First-principles data

Formula & Symmetry & Case & Method & Remark & Result \\
\hline
ordered Zr0.2Ti0.8N & I4/m, #87 & (001) surface plane, 6.5 Å thick layer & PBEsol & - & surface energy 1.43 J/m² \\
Cs2KGaCl6 & F-43m, #216 & - & WC & - & volume 32.8 Å³ per atom \\
Y3Ru & Pnma & (010) surface, 4.5 Å film & PBEsol & - & theoretical band gap 0.00 eV \\
NbMo3C2N2 & P3m1, #156 & phosphorus substituting for carbon (next to 6 Mo), 1 of 8 replaced & PBEsol & doubtful: it includes the strain energy of another functional's geometry & substitution energy 0.41 eV \\
thallium bismuth telluride & - & (11-20) film, about 11 Å thick, with lutetium in place of the outermost bismuth & r2SCAN+rVV10 & - & electron affinity 3.99 eV \\
t-hafnia & - & (100) surface plane, 5.3 Å thick layer & LDA & - & ionization potential 5.04 eV \\
aluminum arsenide & - & (110) film, about 8 Å thick, with nitrogen in place of the outermost arsenic & PBEsol & doubtful & work function 4.88 eV \\
MgPbO2 & P4/nmm, #129 & - & r²SCAN & - & theoretical smallest direct gap 2.374 eV \\
tetragonal strontium molybdate & - & (001) surface plane, 6.1 Å thick layer & PBE & - & surface energy 0.36 J/m² \\
PdPtSbBi & P3m1 & - & MACE-MPA-0 (machine-learned potential) & - & volume 22.4 Å³ per atom \\
hexagonal GeSb2Te4 & R-3m & sheet, 1 layer & HSE06 & - & ionization potential 5.07 eV \\
Mg2Br3I & P3m1 & S substituting for I, 25% S & PBEsol+D3 & doubtful: the moment doesn't fit the electron count, so bands are partly filled on this k-mesh & net spin moment of the cell 0.550 μB; largest spin moment on one atom 0.123 μB \\
ordered InGa0.5Al0.5O3 & P-6m2, #187 & neutral antisite gallium on the indium sublattice, calculated in a cell of 30 atoms & HSE06 & - & theoretical widest gap near the Fermi level 3.402 eV; theoretical gap between filled and empty levels 3.402 eV \\
K2SeBr3Cl3 & R-3m & - & SevenNet-l3i5 (machine-learned potential) & doubtful: it includes the strain energy of another functional's geometry & energy of formation -1.05 eV per atom \\
LiNbO3-type lithium tantalate & - & (11-20) surface plane, 7.7 Å thick layer & PBEsol & - & surface energy 1.45 J/m² \\
Mg2ZnS3 & P-3m1, #164 & gold substituting for zinc, 1 of 4 replaced & LDA & - & theoretical gap between filled and empty levels 0.000 eV \\
ordered Zr0.5Ti0.5Si & Pm, #6 & tantalum substituting for titanium (site 3 of 4), 25% Ta doping & SCAN & doubtful: the average over energy may be far from the value at the Fermi level itself, and can even change the other way & density of states within about 0.4 eV of the Fermi level 0.348 states/eV per atom \\
In3Ga3S3TeSe2 & - & sheet & PBEsol & - & energy of formation -0.49 eV per atom \\
AgCuI2 & P3m1, #156 & (11-20) surface plane, 10.8 Å thick layer & HSE06 & - & theoretical smallest direct gap 2.713 eV \\
ordered Hf0.5Zr0.5O2 & Pc, #7 & (010) surface plane, 5.2 Å thick layer & HSE06 & doubtful: the cells may differ in a second way, such as a distortion that only some of them made, so their differences needn't come from the stated change & electron affinity 2.89 eV \\
Au5CuSn6 & C2/m & - & MACE-MPA-0 (machine-learned potential) & - & volume 23.1 Å³ per atom \\
ordered Mg0.5Cd0.5SnO3 & R3, #146 & indium substituting for tin (site 2 of 2), 25% In doping & PBEsol & doubtful & theoretical widest gap near the Fermi level 1.622 eV \\
gallium antimonide & I-4m2, #119 & (100) surface plane, 10.9 Å thick layer & PBEsol & - & surface energy 0.39 J/m² \\
ordered Mo0.5W0.5S2 & P-6m2, #187 & neutral molybdenum interstitial, -1% biaxial (0001) strain, 24-atom supercell, elemental reference states & WC & doubtful: it includes the strain energy of another functional's geometry & defect formation energy 2.46 eV \\